Simulation summary

formula; system; theory; remark; result
silicon vacancy near the interface of pseudomorphic silicon on Si₀.₇₅Ge₀.₂₅(001); 2.1 Å into the Si0.75Ge0.25 from interface 1, at a site bonded to 4 Si; TASK; "one site in one model; one charge is only metastable; a nearby site is lower; a lower state of another sort isn't counted; the same calculation in HSE06 missed its lab check"; "energy of the +2/+1 transition level relative to the valence-band edge of Si₀.₇₅Ge₀.₂₅ -0.27 eV; energy of the +1/0 transition level relative to the valence-band edge of Si₀.₇₅Ge₀.₂₅ -0.15 eV"
interstitial H near the interface of nitrided SiO2 on Si(110); 5.1 Å into the amorphous SiO2 from interface 2, bonded to 1 O at charge +1, bonded to 1 Si at charge -1; HSE06; "one site in one model; its depth differs with its charge; this method missed its lab check; includes rebonding"; ΔQ between the relaxed geometries of charge states +1 and -1 8.6 amu^½ Å